Simulation summary

Within r2SCAN+rVV10, Mn_Si (site 2 of 3) in ordered Ge0.625Si0.375 (space group Pm, no. 6) (1 in 24) (remark: doubtful: the moment doesn't fit the electron count, so bands are partly filled on this k-mesh) is found to have a net spin magnetisation per cell of 3.5 μB and a maximum atom-resolved spin moment of 3.795 μB. Within PET-MAD-S 1.6 (machine-learned potential), S substituting for Te in AgAl3As2Te2 (space group P-4m2) (1 in 8) is found to have an energy of substitution of -0.88 eV. Vanadium on the Si site in monoclinic Cu2S3Si (space group Cc, no. 9) (12.5% V) was studied in DFT (r2SCAN), where its net spin magnetisation per cell equals 1 μB and its maximum atom-resolved spin moment equals 1.303 μB. Within hybrid DFT (HSE06), a (110) slab of BaNiSb (space group P213, no. 198) (9.7 Å film) is found to have a near-Fermi-level density of states (DOS, window half-width ≈ 0.2 eV) of 0.365 states/eV per atom. Within r2SCAN+rVV10, NbS8V2W (space group P3m1, no. 156) is found to have a near-Fermi-level density of states (DOS, window half-width ≈ 0.4 eV) of 0.256 states/eV per atom, a spin polarisation in the vicinity of the Fermi level of -40.23 % and a maximum atom-resolved spin moment of 0.970 μB. Within DFT (PBEsol), Au_In in L12 InPt3 (space group Pm-3m, no. 221) (1 in 8) is found to have an energy of substitution of 2.02 eV. Within r2SCAN+D3(BJ)-ATM, a (10-10) slab of In2NTi6 (space group P-3m1, no. 164) (10.2 Å film) is found to have an E_vac − EF of 4.23 eV. Within DFT (PBEsol), M′-type samarium tantalate is found to have a maximum atom-resolved spin moment of 4.948 μB.